Simulation summary

PET-OMat-S (machine-learned potential) run on Ni₂Co₃Ru [Amm2] finished: mean atomic volume = 11.3 Å³/atom